DFT results

tetragonal Lu4CS3 in I4/mmm
functional: DFT-r2SCAN
electronic density of states near the Fermi level (within about 0.2 eV): 0.270 states/eV per atom

rhombohedral Ta-Mo compound TaMo6 in R-3m, -1% (0001) biaxial strain
functional: DFT-HSE06
electronic density of states near the Fermi level (within about 0.2 eV): 0.348 states/eV per atom
energy relative to the unstrained structure: 4.516 meV atom⁻¹
direction-averaged in-plane stress σ_ip (positive for tension): -4.614 GPa

rhombohedral tantalum gallium carbide (Ta2GaC) in R3m
functional: OFR2
electronic density of states near the Fermi level (within about 0.2 eV): 0.342 states/eV per atom
average Fermi velocity: 5.507 10⁵ m/s

tetragonal La-Ag-Al compound LaAgAl6 in P4/mmm
functional: DFT-HSE06
electronic density of states near the Fermi level (within about 0.2 eV): 0.204 states/eV per atom